Computed values

Crystal	Space group	Method	Electron effective mass m* [mₑ]
ZnCr2O4	I41/amd	LDA+U	0.82